compound; symmetry; case; method; surface energy per unit area [J/m²]
Os3 Sc2 W1; P6_3/mmc; (10-13)-oriented surface; LDA; 2.78